First-principles data

Calculations on SnV<sub>4</sub>C<sub>2</sub>P (P-6m2, no. 187) with DFT (r2SCAN) (remark: metallic, and in good metals electrons carry most of the heat) yield a bulk-to-shear modulus ratio of 1.71, a v<sub>l</sub> of 7.11 km s⁻¹, a v<sub>t</sub> of 4.07 km s⁻¹, an average sound velocity of 4.53 km s⁻¹, a T<sub>Debye</sub> of 585 K and a minimum lattice thermal conductivity of 1.6 W m⁻¹ K⁻¹.
Calculations on In<sub>2</sub>Co<sub>21</sub>B<sub>6</sub> (Fm-3m, no. 225) with DFT (r2SCAN) yield a volume per atom of 10 Å3/atom.
With DFT (r2SCAN), we obtain for the 119Sn Mössbauer spectrum of SnAg<sub>3</sub>Mg<sub>2</sub> (P2/m, no. 10) a Sn isomer shift relative to CaSnO<sub>3</sub> or SnO<sub>2</sub> of 2.22 mm/s, a Sn quadrupole splitting of -0.54 mm/s, a zz component of the Sn electric-field-gradient tensor in its principal axis system of 5.79 ×10²¹ V/m² and an EFG asymmetry (Sn) of 0.93.
Calculations on SnAlZn<sub>2</sub>Sr (I4mm, no. 107) with DFT (r2SCAN) yield a worst-axis resistivity scaling figure of merit ρ<sub>0</sub> × λ of 32.5 ×10⁻¹⁶ Ω m².
With DFT (r2SCAN), we obtain for Rh<sub>2</sub>La<sub>3</sub>Ca<sub>2</sub> (C2/m, no. 12) an optical absorption per unit volume of a small spherical particle in water between 400 and 700 nm of 21 μm²/μm³ and an optical absorption per unit volume of a small spherical particle in water between 700 and 1350 nm of 5.7 μm²/μm³.
Calculations on RbBi3O4Br2 (Amm2) with DFT (r2SCAN) yield an energy above hull (E<sub>hull</sub>) of 19 meV atom⁻¹, an atomisation energy per atom of 3.58 eV per atom, a ρ of 7.11 g/cc and an E<sub>form</sub> (SOC) of -1.288 eV per atom.
With DFT (r2SCAN), we obtain for BaInSn4 (Immm) a worst-axis resistivity scaling figure of merit ρ<sub>0</sub> × λ of 46.0 ×10⁻¹⁶ Ω m².
With DFT (r2SCAN), we obtain for In<sub>2</sub>Ba<sub>2</sub>Ge<sub>2</sub>As (C2/m, no. 12) a zz component of the Ba electric-field-gradient tensor in its principal axis system of 5.49 ×10²¹ V/m², an EFG asymmetry (Ba) of 0.45, a size of the Ba NMR quadrupolar coupling C<sub>Q</sub> of 31.3 MHz, a highest-frequency Ba NQR line of 16.2 MHz, a zz component of the In electric-field-gradient tensor in its principal axis system of -10.0 ×10²¹ V/m² and an EFG asymmetry (In) of 0.10.
Calculations on La<sub>6</sub>C<sub>2</sub>O<sub>3</sub>N (C2/m, no. 12) with DFT (r2SCAN) (remark: metallic, and in good metals electrons carry most of the heat) yield a bulk-to-shear modulus ratio of 1.87, a v<sub>l</sub> of 5.45 km s⁻¹, a v<sub>t</sub> of 3.05 km s⁻¹, an average sound velocity of 3.39 km s⁻¹, a T<sub>Debye</sub> of 380 K and a minimum lattice thermal conductivity of 0.91 W m⁻¹ K⁻¹.
With r2SCAN+U, we obtain for PuNpKBr<sub>6</sub> (P-31c, no. 163) a size of the Br NMR quadrupolar coupling C<sub>Q</sub> of 56.4 MHz and a highest-frequency Br NQR line of 28.7 MHz.
Calculations on Ti<sub>6</sub>Ba<sub>2</sub>O<sub>11</sub>N<sub>2</sub> (Cm, no. 8) with DFT (r2SCAN) yield a conduction-band effective mass of 4.00 m₀.
Calculations on V<sub>4</sub>GdEu<sub>3</sub>O<sub>16</sub> (C222, no. 21) with DFT (r2SCAN) yield a minimum V–O interatomic distance of 1.71 Å, a minimum Gd–O interatomic distance of 2.35 Å and a minimum Eu–O interatomic distance of 2.36 Å.